Simulation summary

Calculations on a nickel-on-zinc substitution in ZnMgSe₂ in P-4m2, no. 115 (chemically ordered alloy, elemental reservoirs (Δμi = 0 for all species)) with rev-vdW-DF2 with HSE06 band edges (remark: not checked against measurements) yield a formation energy with Fermi level in mid gap of 1.89 eV and a most stable charge with Fermi level in mid gap of 0.00 e.

With r2SCAN with HSE06 band edges, we obtain for a magnesium-on-aluminum substitution in AlGa₃P₄ in P-43m, no. 215 (chemically ordered alloy, elemental reservoirs (Δμi = 0 for all species)) (remark: not checked against measurements) a formation energy with Fermi level in mid gap of 0.61 eV and a most stable charge with Fermi level in mid gap of -1 e.